Simulation summary

We ran r²SCAN on Cu2Mg2O3 (space group I41/amd) and found that its calculated density is 4.20 g cm⁻³, its energy above the convex hull of competing phases is 249 meV per atom and its cohesive energy per atom is 4.49 eV/atom.
When monoclinic lithium manganese aluminum boride (LiMn8Al3B8) (space group P2/m) is calculated with r²SCAN, the calculated density is 5.25 g cm⁻³, the cohesive energy per atom is 4.74 eV/atom and the DOS at EF is 0.37 per eV per atom.